Calculated properties

[r2SCAN] ScZrN₂ in I4₁/amd, spin-orbit: if heavy: r2SCAN square-wire resistivity ρ (w = 8 nm, T = 300 K, any SOC correction included) = 21.5 μΩ-cm
[r2SCAN] Sc5GaS4 in I4/m: r2SCAN square-wire resistivity ρ (w = 8 nm, T = 300 K, any SOC correction included) = 37.3 μΩ-cm, Drude momentum relaxation time of electrons at 300 K in r2SCAN, with any spin-orbit coupling correction included = 12.6 fs, electron-phonon resistivity at 77 K in the Ziman approximation = 2.71 μΩ-cm, Drude plasma energy at the r2SCAN level, with any correction for the spin-orbit interaction = 3.84 eV, (1/ρ)(dρ/dT) of the phonon-limited resistivity at 300 K in r2SCAN with any SOC correction = 0.388 % per K, r2SCAN electrical resistivity anisotropy ratio (max/min, including any SOC correction) = 1.18
[r2SCAN] Sc₃AlB₈ in P6/mmm, spin-orbit: if heavy: r2SCAN square-wire resistivity ρ (w = 8 nm, T = 300 K, any SOC correction included) = 34.8 μΩ-cm
[r2SCAN] ScSiSe in P4/nmm, spin-orbit: if heavy: r2SCAN square-wire resistivity ρ (w = 8 nm, T = 300 K, any SOC correction included) = 33.9 μΩ-cm
[r2SCAN] Ti3B3N in Cmcm, spin-orbit: if heavy: r2SCAN square-wire resistivity ρ (w = 8 nm, T = 300 K, any SOC correction included) = 50.4 μΩ-cm
[r2SCAN] Sc₂SiSe in Cmcm, spin-orbit: if heavy: r2SCAN square-wire resistivity ρ (w = 8 nm, T = 300 K, any SOC correction included) = 33.1 μΩ-cm
[r2SCAN] LaZn₁₃ in Fm3̄c, spin-orbit: if heavy: r2SCAN square-wire resistivity ρ (w = 8 nm, T = 300 K, any SOC correction included) = 46.2 μΩ-cm
[r2SCAN] Ca₄YScN₄ in P2/m: r2SCAN square-wire resistivity ρ (w = 8 nm, T = 300 K, any SOC correction included) = 26.8 μΩ-cm, Drude momentum relaxation time of electrons at 300 K in r2SCAN, with any spin-orbit coupling correction included = 92.5 fs, ρph(77 K) from Ziman's formula (r2SCAN, with any SOC correction) = 0.78 μΩ-cm, Drude plasma energy at the r2SCAN level, with any correction for the spin-orbit interaction = 2.46 eV, (1/ρ)(dρ/dT) of the phonon-limited resistivity at 300 K in r2SCAN with any SOC correction = 0.417 % per K, r2SCAN electrical resistivity anisotropy ratio (max/min, including any SOC correction) = 98.88